DFT results

compound  symmetry  theory  remark  net magnetic moment [μB/atom]
barium neodymium iron oxide Ba2Nd2Fe4O11  No. 65  r2SCAN+U  4f moments left out  0.00
strontium phosphide SrP3  No. 12  r2SCAN+rVV10  -  0.00